HSE06 predicts that a vacancy–Si defect pair (V_{Y}–Si_{Y}) in cubic Y2O3 (Ia-3, #206) (charge -1, spin 1/2, on the Y site with 6 O at a mean 2.28 Å and the Y site with 6 O at a mean 2.28 Å, about C1 symmetry, nucleus: Y with 6 O at 2.24 to 2.35 Å, 5.32 Å from the atom with the most spin) (remark: this charge is never the stable one; the isotropic part lacks core polarization) has an yttrium-89 principal hyperfine coupling closest to zero of -0.47 MHz, a ⁸⁹Y HFC principal value (middle in magnitude) of -0.47 MHz and a ⁸⁹Y hyperfine A-tensor eigenvalue of largest magnitude of -0.99 MHz.